Within r2SCAN meta-GGA, BaNO5YZr2 (space group P1, triclinic) is found to have an enthalpy of formation of -3.27 eV atom⁻¹.
Within r²SCAN+rVV10, CdIn2Sb4Sn (space group I-42m, tetragonal) is found to have an enthalpy of formation of -0.13 eV atom⁻¹.
CaO5Sc2Sr (space group P21/m, monoclinic) was studied in r2SCAN meta-GGA, where its enthalpy of formation equals -3.52 eV atom⁻¹.
Within r²SCAN+rVV10, OsTe4Tm5 (space group I4/m, tetragonal) is found to have an enthalpy of formation of -1.22 eV atom⁻¹.